Ta6NbN7 in Pm, no. 6, Hf_{Ta} (site 2 of 3), 1 in 12 by r2SCAN meta-GGA → electronic density of states near the Fermi level (within about 0.4 eV) 0.233 states/eV per atom
NbIr in P4/mmm, Rh substituting for Nb, 25% Rh by HSE06 hybrid DFT → electronic density of states near the Fermi level (within about 0.4 eV) 0.407 states/eV per atom